Ti$_3$Se$_4$(20$\bar{1}$) (space group No. 12), Se-terminated, with Se and Ti beneath; r2SCAN meta-GGA; on-site magnetic moment μ of the outermost Ti atoms: 0.58 μB
monoclinic ZrO$_2$, vacancy–hafnium defect pair (VZr–HfZr); HSE06 hybrid DFT (remark: the host may rearrange around Hf_Zr–v_Zr(-1); Hf_Zr–v_Zr can rearrange into a lower defect); magnetic moment (q = -1): 1 μB
monoclinic Ga$_2$O$_3$, vacancy–fluorine defect pair (VGa–FO); r2SCAN meta-GGA; E(1+/0) - E$_{VBM}$: 0.16 eV; E(0/1−) - E$_{VBM}$: 0.47 eV; E(1−/2−) - E$_{VBM}$: 1.28 eV
Sc6MoO12 (space group R-3), (11-20) surface, ending in Sc over O, O, Sc and O; r2SCAN meta-GGA; displacement of surface scandium atoms away from the middle of the slab: -0.34 angstrom
orthoferrite TmFeO$_3$(100), terminated by 2 O, with Tm beneath; r2SCAN+U (remark: 4f levels left out); calculated band gap energy at the crystal face: 2.52 eV
In$_2$AlN$_3$ (space group No. 36), magnesium-for-aluminum substitution (MgAl), assuming phase equilibrium with the bulk decomposition products; r2SCAN with HSE06 band edges (remark: further charges may be stable); defect formation energy at mid-gap: 1.51 eV
CaMg$_4$Si$_3$(001) (space group No. 123), terminated by half a layer of Ca, with Si beneath; r2SCAN meta-GGA; E$_{vac}$ − E$_F$: 3.61 eV
Cu$_2$ZrTe$_2$S(20$\bar{1}$) (space group No. 12), TeS-terminated, with Zr beneath, from the bulk band edges; HSE06 hybrid DFT; electron affinity χ: 4.00 eV
HfSiO$_4$ (space group No. 141), silicon–nitrogen defect pair (SiHf–NO); PBE0; E(3+/1+) - E$_{VBM}$: 2.37 eV; E(1+/0) - E$_{VBM}$: 2.83 eV; E(0/1−) - E$_{VBM}$: 2.90 eV; E(1−/2−) - E$_{VBM}$: 5.90 eV; E(2−/3−) - E$_{VBM}$: 6.60 eV
KNa2O(OH) (space group I4mm), C on O's site, site 2a at 0 0 0.36; HSE06 hybrid DFT; E(2+/1+) - E$_{VBM}$: 1.35 eV; E$_{CBM}$ - E(2+/1+): 2.50 eV; E(1+/1−) - E$_{VBM}$: 3.09 eV; E$_{CBM}$ - E(1+/1−): 0.75 eV; E(1−/2−) - E$_{VBM}$: 3.84 eV; E$_{CBM}$ - E(1−/2−): 0.01 eV
MgZnSe$_2$(11$\bar{3}$) (space group No. 8), MgZnSe$_2$-terminated, with MgZnSe$_2$ beneath, from the bulk band edges; r2SCAN+rVV10; electron affinity χ: 3.75 eV
SrRh$_2$F$_{11}$(110) (space group No. 140), RhF$_4$-terminated, with F beneath, from the bulk band edges; HSE06 hybrid DFT; electron affinity χ: 6.01 eV
Ga$_{0.767}$Mn$_{0.233}$Ni (space group No. 221), randomly mixed alloy; r2SCAN meta-GGA; volume per atom: 12.0 Å³ per atom
Mg2Cd2TeSe3 (space group C2), (001) surface, ending in half a plane of Cd over Se, from the bulk band edges; HSE06 hybrid DFT; ionisation energy: 6.67 eV
zinc-blende InAs (space group F-43m), In on As's site, in the growth that favours it most; r2SCAN+rVV10 with HSE06 band edges; formation energy E$_f$ of the defect with charge +2 for a Fermi level at the top of the valence band: 1.40 eV; formation energy E$_f$ of the defect with charge +1 for a Fermi level at the top of the valence band: 1.45 eV; formation energy E$_f$ of the defect with charge 0 for a Fermi level at the top of the valence band: 1.79 eV; formation energy E$_f$ of the defect with charge -1 for a Fermi level at the top of the valence band: 2.44 eV; formation energy E$_f$ of the defect with charge -2 for a Fermi level at the top of the valence band: 3.61 eV
palmierite-type Sr$_3$(PO$_4$)$_2$, strontium monovacancy (VSr), 6c site at fractional coordinates (0, 0, 0.21), growth optimized for forming this defect; r2SCAN with HSE06 band edges (remark: further charges may be stable); formation energy E$_f$ of the defect with charge -1 for a Fermi level at the top of the valence band: 3.67 eV; formation energy E$_f$ of the defect with charge -2 for a Fermi level at the top of the valence band: 5.35 eV
InSiTe$_3$ (space group No. 162), antimony-for-tellurium substitution (SbTe); r2SCAN+rVV10 with HSE06 band edges; emission linewidth at room temperature for electron capture by the 0 charge state: 0.21 eV
AgInW2O8 (space group P2/c), (100) surface, ending in half a plane of Ag over O, from the bulk band edges; r2SCAN meta-GGA; ionisation energy: 4.76 eV
spinel ZnGa2O4 (space group Fd-3m), F on O's site, in the growth that favours it most; r2SCAN with HSE06 band edges; formation energy E$_f$ of the defect with charge +1 for a Fermi level at the top of the valence band: -3.10 eV; formation energy E$_f$ of the defect with charge 0 for a Fermi level at the top of the valence band: 1.27 eV
YF3, F migration by the vacancy mechanism, orthorhombic, charge +1; RPA+ on r2SCAN's orbitals (remark: not checked against measurements); single-hop energy barrier at the third-shortest hop distance of 2.58 Å: 0.32 eV
Cu$_2$WO$_4$ (space group No. 2), tantalum-for-tungsten substitution (TaW), 2i Wyckoff site with reduced coordinates (0.49, 0.07, 0.82); r2SCAN with HSE06 band edges (remark: further charges may be stable); 0–0 transition energy for electron capture starting from charge state 0: 1.79 eV; relaxation energy E$_{rel}$ (electron capture, initial charge 0): 0.21 eV; avg. phonon energy (e⁻ capture at q = 0): 62 meV; lower limit of the Huang-Rhys parameter for electron capture at q = 0: 3.3; configuration-coordinate crossing-point barrier for electron capture by the 0 charge state: 3.07 eV; photoluminescence peak energy for radiative recombination of a conduction-band electron with the defect in charge state 0: 1.59 eV
Fe$_3$AlSi$_2$(001) (space group No. 123), terminated by half a layer of Si, with Fe beneath; r2SCAN meta-GGA; average surface energy: 3.15 J m-2; mean tensile surface stress τ (in-plane average): 0.1 N/m
Ca$_2$Ge$_7$O$_{16}$ (space group No. 117), aluminum-for-germanium substitution (AlGe), 4g (0.37, 0.87, 0); HSE06 hybrid DFT; 0–0 transition energy for electron capture starting from charge state 0: 4.03 eV; relaxation energy E$_{rel}$ (electron capture, initial charge 0): 1.48 eV; avg. phonon energy (e⁻ capture at q = 0): 63 meV; lower limit of the Huang-Rhys parameter for electron capture at q = 0: 23.3; configuration-coordinate crossing-point barrier for electron capture by the 0 charge state: 1.11 eV; photoluminescence peak energy for radiative recombination of a conduction-band electron with the defect in charge state 0: 2.56 eV
CaMgGe(101) (space group No. 62), CaGe-terminated, with Ca beneath, from the bulk band edges; r2SCAN meta-GGA; electron affinity χ: 2.65 eV
Hg$_2$(AsO$_4$)F (space group No. 15), arsenic monovacancy (VAs), assuming phase equilibrium with the bulk decomposition products; r2SCAN with HSE06 band edges (remark: further charges may be stable); formation energy E$_f$ of the defect with charge -3 for a Fermi level at the top of the valence band: 11.34 eV
α-quartz SiO2 (space group P3221), C on O's site next to C on O's site; HSE06 hybrid DFT (remark: C_O–C_O(-4) may not be converged); pair binding energy for ($\mathrm{C_{O}}$-$\mathrm{C_{O}}$)′′′′ from $\mathrm{C_{O}}$′′ + $\mathrm{C_{O}}$′′ (energy cost of separating the pair): -2.33 eV
CaLaCuSe$_2$S(001) (space group No. 63), terminated by half a layer of CaCuS, with Se beneath; r2SCAN meta-GGA; displacement of surface calcium atoms away from the middle of the slab: -0.87 angstrom; displacement of surface sulfur atoms away from the middle of the slab: -0.09 angstrom; displacement of surface copper atoms away from the middle of the slab: -0.27 angstrom
BaSe$_3$(001) (space group No. 113), terminated by 2 Se, with Se beneath; r2SCAN+rVV10; surface energy per unit area: 0.54 J m-2
GeO$_2$ (space group No. 136), sulfur–vacancy pair moving on the oxygen sublattice, rutile, +2 charge state; HSE06 hybrid DFT; migration barrier in the (0 0 1) plane: 2.16 eV
Ga$_4$Sb$_3$As (space group No. 215), antimony-on-gallium antisite (SbGa); r2SCAN+rVV10 with HSE06 band edges (remark: further charges may be stable); E(2+/1+) - E$_{VBM}$: 0.17 eV; E$_{CBM}$ - E(2+/1+): 0.30 eV
BaMg2Ti2O7 (space group Imm2), (110) surface, ending in half a plane of O over MgO, from the bulk band edges; HSE06 hybrid DFT; electron affinity χ: 3.23 eV
CoGa4 (space group R-3m), (0001) surface, ending in Ga over Ga and Co; r2SCAN meta-GGA; E$_{vac}$ − E$_F$: 4.79 eV